Q: What does one-shot HSE06 on r²SCAN+rVV10 orbitals and geometries give for an isolated slab with 6 metal-atom layers built from bulk P21/c ZrO2 in the (001) orientation (2 NH3(ads) per side per cell, cell area 27 Å²) (remark: not checked against measurements; sensitive to the arrangement of H)?
A: The ionisation energy change ΔIE from the bare film (bulk band-edge reference, two-face average) is -2.96 eV.